Simulation summary

Task: estimate the GGA-PBEsol result for the (001) facet of tetragonal SrZnCl4 (space group No. 88) (3.6 Å thick layer).
Answer: γ_surf 0.21 J/m^2

Task: estimate the r2SCAN meta-GGA result for orthorhombic VFe2PdPt5 (space group No. 42) (remark: doubtful).
Answer: mean interatomic distance between platinum and its 12 nearest neighbouring atoms 2.759 Å

Q: What does MACE-MPA-0+D3(BJ) (machine-learned potential) give for V_As^× (next to 3 Cu) in hexagonal Sr2AgCuAs2 (space group No. 187) (24-atom host supercell, chemical potentials taken from the elemental phases)?
A: The defect formation enthalpy ΔHf is 3.70 eV.

Task: estimate the TM result for orthorhombic ScHfZr2Ti4 (space group No. 38) (remark: doubtful: it includes the strain energy of another functional's geometry).
Answer: enthalpy of formation 0.04 eV per atom

Task: estimate the BEEF-vdW result for Sb substituting for S (site 2 of 3) in Hf3Sn2S3Se7 (space group P3m1) (1 in 9) (remark: doubtful: it includes the strain energy of another functional's geometry).
Answer: energy of substitution 3.26 eV

Task: estimate the rVV10 result for an isolated sheet of monoclinic SnTeS4 (space group No. 12) (5-layer slab).
Answer: energy of cleavage 0.38 J/m^2

Q: What does r2SCAN meta-GGA give for tetragonal BaCuSi (space group No. 129)?
A: The lattice constant a is 4.186 Å, the unit cell dimension c is 9.816 Å, the density ρ is 4.420 g/cm3, the mean NN distance is 2.705 Å and the smallest interatomic separation is 2.383 Å.

Task: estimate the HSE06+D3(BJ) result for an isolated sheet of tetragonal titanium(II) telluride (space group No. 129) (3-layer slab).
Answer: calculated energy gap 0.00 eV

Task: estimate the r2SCAN meta-GGA result for the (001) surface of AuCuIn (space group I4/mmm) (20.4 Å film).
Answer: mean NN distance 2.699 Å, slab thickness d between the centres of the outermost atoms 17.90 Å and smallest interatomic separation 2.640 Å

Q: What does HISS give for Y_V in D022 vanadium trialuminide (1 out of 9)?
A: The DOS within ~0.4 eV of EF is 0.185 states/eV per atom.

Task: estimate the r2SCAN meta-GGA result for hexagonal HfZrSnN (space group No. 187).
Answer: DOS within ~0.4 eV of EF 0.423 states/eV per atom

Task: estimate the HSEsol result for orthorhombic CsAuS (space group No. 63).
Answer: calculated maximum gap around the Fermi energy 2.698 eV and calculated energy of the lowest unoccupied state relative to the highest occupied state 2.698 eV